- a-In–Ga–Zn–O with cation ratio In:Ga:Zn = 2:2:1, hydroxyl's O at interstitial H (charge +1): LAK with a full core hole on r²SCAN geometries (remark: such values missed their lab check; a learned potential made the glass; some sites include a lasting rearrangement of the glass) 3-site average of the K-edge NEXAFS centroid shift for O bonded to 2 In and 1 Ga, with respect to the same atom in the defect-free cell 0.82 eV, 4-site average of the K-edge NEXAFS centroid shift for O bonded to 2 In and 1 Zn, with respect to the same atom in the defect-free cell 0.98 eV, O K-edge XAS centroid shift versus the same atom in the defect-free cell, averaged over 4 sites with 3 In neighbours 1.07 eV, 5-site average of the K-edge NEXAFS centroid shift for O bonded to 1 In and 1 Ga, with respect to the same atom in the defect-free cell 1.10 eV, shift of the O K-edge absorption centroid relative to the same atom without the defect, mean over the 4 sites bonded to 1 In, 1 Ga and 1 Zn 0.82 eV, 3-site average of the K-edge NEXAFS centroid shift for O bonded to 1 In and 1 Zn, with respect to the same atom in the defect-free cell 0.87 eV
- a-In–Ga–Zn–O with cation ratio In:Ga:Zn = 2:3:1, O atom (of those within 4 Å) whose 1s level changes most at an O vacancy (charge +2): r²SCAN with half a core hole (remark: such values missed their lab check; a learned potential made the glass; some sites include a lasting rearrangement of the glass) 36-site average of the O K-edge NEXAFS centroid shift with respect to the same atom in the defect-free cell -0.19 eV, O K-edge absorption centroid shift relative to the same atom without the defect, minimum over 36 sites -1.17 eV, O K-edge XAS center-of-mass shift relative to the same atom with no defect (top of the range over 36 sites) 0.39 eV, O K-edge NEXAFS centroid shift scatter (1σ, N = 36 sites) 0.32 eV, 8-site average of the K-edge NEXAFS centroid shift for O bonded to 2 In and 1 Ga, with respect to the same atom in the defect-free cell -0.08 eV, shift of the O K-edge absorption centroid relative to the same atom without the defect, mean over the 5 sites bonded to 2 In, 1 Ga and 1 Zn -0.47 eV